NbAsTe [C2/m] by DFT-r2SCAN → volume 21.3 Å³ per atom
tetragonal Pd4Ni [I4/mmm] by DFT-PBEsol → volume 13.8 Å³ per atom
monoclinic BiIn3Se6 [P2_1/m] by r2SCAN+rVV10 → volume 26.8 Å³ per atom
orthorhombic Cs2InCrI3Cl3 [Fmm2] by MACE-MPA-0 (machine-learned potential) → volume 39.2 Å³ per atom